r²SCAN gives N on O's site in amorphous In-Ga-Zn oxide (In:Ga:Zn = 5:1:6) (mean over sites, Fermi level at the conduction band minimum, against ½N2 and ½O2) (remark: a learned potential made the glass; not checked against measurements, and a related check on crystals missed; a single hole may be bound too weakly) a formation energy in charge state 0 of 4.58 eV. CCSD(T)//PBE0-D3(BJ) predicts that the gas-phase reaction YCp3 + HF → YCp2F + CpH (remark: not checked against measurements; the reactants first form a complex; the barrier from the reactants' complex may be much higher) has an enthalpy of activation at 298 K (one step, relative to separated reactants) of -18.1 kJ mol⁻¹.